Within DFT-r2SCAN, CsTlCl3 (space group Pm-3m) is found to have a density of electronic states g(E) within roughly 0.2 eV on either side of the Fermi level of 0.202 states/eV per atom. Within PBEsol+SOC, hexagonal ZnIn (space group No. 187) is found to have a density of electronic states g(E) within roughly 0.2 eV on either side of the Fermi level of 0.391 states/eV per atom and a mean Fermi speed of 12.51 10⁵ m/s. AlBNAs (space group Pmm2) (on the lattice of GaBNAs) was studied in DFT (LDA), where its density of electronic states g(E) within roughly 0.2 eV on either side of the Fermi level equals 0.313 states/eV per atom and its mean Fermi speed equals 5.706 10⁵ m/s. Within DFT-PBE, MgCuZnO3 (space group P3m1) is found to have a density of electronic states g(E) within roughly 0.2 eV on either side of the Fermi level of 0.523 states/eV per atom, a degree of spin polarisation around E$_F$ of -40.33 % and a max. atomic spin moment m$_s$ of 0.287 μ_B. Within r2SCAN+rVV10, orthorhombic Ge$_8$SiC (space group No. 44) (+2.25% shear deformation between [100] and [010]) is found to have a density of electronic states g(E) within roughly 0.2 eV on either side of the Fermi level of 0.053 states/eV per atom, an energy difference ΔE with respect to the unstrained lattice of 1.455 meV atom⁻¹ and a stress in shear of 1.033 GPa. Within DFT (LDA), monoclinic TiNiGe$_2$Si$_2$ (space group No. 5) (pressure: 20 GPa) is found to have a density of electronic states g(E) within roughly 0.2 eV on either side of the Fermi level of 0.514 states/eV per atom. orthorhombic ordered NiSi$_{0.5}$Ge$_{0.5}$ (space group No. 26) ([010] axis strained uniaxially by -0.75%) was studied in DFT-PBEsol, where its density of electronic states g(E) within roughly 0.2 eV on either side of the Fermi level equals 0.298 states/eV per atom. Within DFT-PBE, orthorhombic Co$_2$PdNi (space group No. 47) is found to have a density of electronic states g(E) within roughly 0.2 eV on either side of the Fermi level of 1.220 states/eV per atom, a mean Fermi speed of 2.620 10⁵ m/s, a degree of spin polarisation around E$_F$ of -77.07 %, a max. atomic spin moment m$_s$ of 1.838 μ_B, an isotropically averaged Drude plasma energy of 6.061 eV and a ρ$_{0λ}$ averaged over transport directions of 6.936 10⁻¹⁶ Ω m². cubic NiPd$_2$In (space group No. 216) (pressure: 2 GPa) was studied in DFT (LDA), where its density of electronic states g(E) within roughly 0.2 eV on either side of the Fermi level equals 0.517 states/eV per atom and its mean Fermi speed equals 5.171 10⁵ m/s. Within DFT-PBE, PbSnCdSe3 (space group I4mm) is found to have a density of electronic states g(E) within roughly 0.2 eV on either side of the Fermi level of 0.064 states/eV per atom. Within revTPSS, orthorhombic Te (space group No. 51) (remark: doubtful: it relaxed to a cell whose proportions differ from the given one's by over 8%) is found to have a density of electronic states g(E) within roughly 0.2 eV on either side of the Fermi level of 0.524 states/eV per atom, a mean Fermi speed of 11.37 10⁵ m/s and an energy per atom referenced to the C2/m structure of 15.87 meV atom⁻¹. Within DFT-PBEsol, rhombohedral Nb$_2$CSi (space group No. 166) is found to have a density of electronic states g(E) within roughly 0.2 eV on either side of the Fermi level of 0.679 states/eV per atom and a mean Fermi speed of 4.895 10⁵ m/s.